Simulation summary

r2SCAN gives TiSrBaO4 (P-1, no. 2) a theoretical density of 4.81 g/cm3 and a cohesive energy per atom of 6.12 eV/atom.
r2SCAN predicts that YAg3O (P4/nmm) has a theoretical density of 7.66 g/cm3, a cohesive energy per atom of 4.39 eV/atom and a D(EF) of 0.233 per eV per atom.
r2SCAN predicts that FeAg2TeO6 (P1, no. 1) has a theoretical density of 6.38 g/cm3, an energy above the lowest-energy combination of other phases of 12 meV per atom and a cohesive energy per atom of 3.88 eV/atom.
In the lab, Zn3Cs2S4 (Ibam) shows a density of 4.22 g/cm³ (Cs2Mn3S4 type, directly measured density). PBE predicts that Zn3Cs2S4 (Ibam, no. 72) has a theoretical density of 4.09 g/cm3, an energy above the lowest-energy combination of other phases of -28 meV per atom and a cohesive energy per atom of 2.87 eV/atom.
r2SCAN predicts that GdCaI5 (P1, no. 1) has a theoretical density of 3.39 g/cm3, an energy above the lowest-energy combination of other phases of 135 meV per atom and a cohesive energy per atom of 3.36 eV/atom.
r²SCAN+rVV10 gives RbSrBi (Pnma) a theoretical density of 4.90 g/cm3, an energy above the lowest-energy combination of other phases of -49 meV per atom and a cohesive energy per atom of 2.66 eV/atom.
r2SCAN predicts that defect chalcopyrite manganese selenogallate has a theoretical density of 4.81 g/cm3, an energy above the lowest-energy combination of other phases of -17 meV per atom and a cohesive energy per atom of 3.50 eV/atom.
r²SCAN+U gives FeBa6O7 (Immm, no. 71) a theoretical density of 5.96 g/cm3 and an energy above the lowest-energy combination of other phases of 17 meV per atom.
r²SCAN+rVV10 predicts that ordered Hg0.5Zn0.5Po (P41212, no. 92) (no spin) has a theoretical density of 7.85 g/cm3, a cohesive energy per atom of 1.91 eV/atom and a D(EF) of 0.005 per eV per atom.
r2SCAN predicts that Eu3LiN2 (P-6m2, no. 187) has a theoretical density of 6.08 g/cm3, an energy above the lowest-energy combination of other phases of 17 meV per atom, a cohesive energy per atom of 3.80 eV/atom and a D(EF) of 1.12 per eV per atom.
In the lab, Rb2Te (phase not stated) shows a density of 3.62 g/cm³ (pycnometric). r²SCAN+rVV10 predicts that antifluorite dirubidium telluride has a theoretical density of 3.26 g/cm3 and a cohesive energy per atom of 2.58 eV/atom.
r²SCAN+U predicts that TiCrSiO5 (C2/c, no. 15) has a theoretical density of 3.84 g/cm3.
Experimentally, AgHoSe2 (tetragonal, AgYbS2 type, I41md) has a density of 7.42 g/cm³ (X-ray). r2SCAN predicts that AgHoSe2 (P3m1, no. 156) has a theoretical density of 6.85 g/cm3 and an energy above the lowest-energy combination of other phases of 18 meV per atom.
r²SCAN+rVV10 predicts that Rh3Mn3S8 (R-3m, no. 166) has a theoretical density of 4.85 g/cm3, an energy above the lowest-energy combination of other phases of 18 meV per atom, a cohesive energy per atom of 4.56 eV/atom and a D(EF) of 0.22 per eV per atom.
r2SCAN gives MnMgS2 (P2221, no. 17) a theoretical density of 3.40 g/cm3, an energy above the lowest-energy combination of other phases of 48 meV per atom and a cohesive energy per atom of 4.06 eV/atom.
PBE gives Al8Ir4Sc (I4/mmm, no. 139) a theoretical density of 8.39 g/cm3, an energy above the lowest-energy combination of other phases of 99 meV per atom, a cohesive energy per atom of 5.41 eV/atom and a D(EF) of 0.46 per eV per atom.
r2SCAN predicts that Zn2AlSn7 (P-1) has a theoretical density of 5.53 g/cm3, an energy above the lowest-energy combination of other phases of 38 meV per atom, a cohesive energy per atom of 2.90 eV/atom and a D(EF) of 0.13 per eV per atom.
In experiments on WO3 (P21/c), the density is 7.3 g/cm³. r2SCAN predicts that WO3 (I4/mcm) has a theoretical density of 7.22 g/cm3 and an energy above the lowest-energy combination of other phases of 37 meV per atom.
r2SCAN gives SnPb3Te4 (P4/mmm, no. 123) a theoretical density of 7.57 g/cm3, an energy above the lowest-energy combination of other phases of 5 meV per atom and a cohesive energy per atom of 3.04 eV/atom.
r²SCAN+rVV10 gives ThCs2I6 (Fm-3m, no. 225) a theoretical density of 4.91 g/cm3, an energy above the lowest-energy combination of other phases of -60 meV per atom and a cohesive energy per atom of 3.49 eV/atom.
r²SCAN+U gives FeCuK2O4 (R-3m, no. 166) a theoretical density of 4.44 g/cm3 and an energy above the lowest-energy combination of other phases of 157 meV per atom.
r2SCAN predicts that ZnNa2H4 (P-421c, no. 114) has a theoretical density of 1.85 g/cm3 and a cohesive energy per atom of 2.08 eV/atom.
r2SCAN predicts that WMn4N5 (P21, no. 4) has a theoretical density of 6.36 g/cm3 and a cohesive energy per atom of 5.04 eV/atom.
r²SCAN+rVV10 gives BeNa2Si3 (Pmma, no. 51) a theoretical density of 1.92 g/cm3, an energy above the lowest-energy combination of other phases of 46 meV per atom, a cohesive energy per atom of 3.43 eV/atom and a D(EF) of 0.08 per eV per atom.